Calculated properties

Task: estimate the r2SCAN on r2SCAN+rVV10 geometries result for the adsorbed product of the step Si-H* + ZrCp(NMe2)3 → Si-Zr(C5H5)(NMe2)2* + HNMe2 on H-covered Si(100)-p(2×1) with all dimers doubly occupied (one H per dimer Si) (coverage 0.85 per nm²) (remark: the product may have lower forms).
Answer: vacuum level (VL) shift due to the adsorbate, referenced to the adsorbate-free surface -0.90 eV

Q: What does r2SCAN on r2SCAN+rVV10 geometries give for intact adsorbed HfCl4 on α-quartz SiO$_2$(10$\bar{1}$0) bearing 7.6 vicinal Si-OH per nm² (coverage 0.76 per nm²)?
A: The vacuum level (VL) shift due to the adsorbate, referenced to the adsorbate-free surface is 0.58 eV.

Task: estimate the r2SCAN on r2SCAN+rVV10 geometries result for intact adsorbed EtSH on bare amorphous Al2O3 (coverage 0.90 per nm²) (remark: one small patch, and a learned potential made the glass; at best metastable, as a reacted form is lower).
Answer: vacuum level (VL) shift due to the adsorbate, referenced to the adsorbate-free surface -0.92 eV

Q: What does r2SCAN on r2SCAN+rVV10 geometries give for intact adsorbed Pt(MeCp)Me3 on amorphous InGaZnO4 with 6.9 OH per nm² (coverage 0.86 per nm²) (remark: one small patch, and a learned potential made the glass; the surface is metastable, as it has a lower form; partly dissociated, with a bond stretched by over 18%; a bond of the surface opens)?
A: The vacuum level (VL) shift due to the adsorbate, referenced to the adsorbate-free surface is -0.07 eV.

Q: What does r2SCAN on r2SCAN+rVV10 geometries give for intact adsorbed H2O2 on amorphous HfO2 with 6.7 F per nm² (coverage 0.84 per nm²) (remark: one small patch, and a learned potential made the glass; the surface is metastable, as it has a lower form; a bond of the surface opens)?
A: The vacuum level (VL) shift due to the adsorbate, referenced to the adsorbate-free surface is -0.44 eV.

Task: estimate the r2SCAN on r2SCAN+rVV10 geometries result for the adsorbed product of the step O-H* + O-Hf(NEtMe)3* → (O)2Hf(NEtMe)2* + HNEtMe (earlier: Hf(NEtMe)4 binds at O-H and loses NEtMe as HNEtMe) on hydroxyl-covered monoclinic ZrO$_2$(001) with a bridging OH density of 7.5 × 10¹⁴ cm⁻² (coverage 0.93 per nm²) (remark: the product may have lower forms).
Answer: vacuum level (VL) shift due to the adsorbate, referenced to the adsorbate-free surface -0.51 eV

Q: What does r2SCAN on r2SCAN+rVV10 geometries give for intact adsorbed SiH2(NEt2)2 on β-Si3N4(0001) with 6.0 NH2 and 6.0 NH per nm² (coverage 0.67 per nm²)?
A: The vacuum level (VL) shift due to the adsorbate, referenced to the adsorbate-free surface is 0.03 eV.

Task: estimate the r2SCAN on r2SCAN+rVV10 geometries result for intact adsorbed CoCp(CO)2 on bare anatase TiO2(101) (coverage 0.86 per nm²).
Answer: vacuum level (VL) shift due to the adsorbate, referenced to the adsorbate-free surface -0.83 eV